DFT results

Al2CuW3 (space group #10) / HSE06 (remark: doubtful: it includes the strain energy of another functional's geometry) / formation energy: 0.19 eV per atom
Na3AsS4 (space group I-43m) / PET-MAD-S 1.6+D3(BJ) (machine-learned potential) / formation energy: -1.02 eV per atom
PtS5SeSn2 (space group #156) / HSE06+D3(BJ) / formation energy: -0.57 eV per atom
Au2GeSe3 (space group #9) / LDA / formation energy: -0.06 eV per atom
MgLu2HfO6 (space group R-3) / LAK (remark: doubtful: it includes the strain energy of another functional's geometry) / formation energy: -3.62 eV per atom
KNa2SSbSe3 (space group #8) / PBEsol / formation energy: -0.77 eV per atom
CuPd2Sn (space group #225) / PET-OMat-S (machine-learned potential) / formation energy: -0.40 eV per atom
diyttrium carbide (space group #164) / PET-OMat-S (machine-learned potential) / formation energy: -0.33 eV per atom
ZrPd2Cu (space group I4/mmm) / HSE06 / formation energy: -0.74 eV per atom
Ag2BaTe2 (space group #164) / MS2 / formation energy: -0.77 eV per atom
CdI2O2Pb2 (space group #12) / rVV10 / formation energy: -1.18 eV per atom
Cl4PbSr (space group #123) / PBEsol / formation energy: -1.87 eV per atom
AgFe2IO6 (space group #146) / r2SCAN+rVV10 / formation energy: -0.99 eV per atom
Mg2Rh (space group #164) / AM05 / formation energy: -0.27 eV per atom
CsSrCO3F (space group P-6m2) / r2SCAN / formation energy: -2.62 eV per atom
As4BeSiSnZn (space group #82) / PBEsol / formation energy: -0.15 eV per atom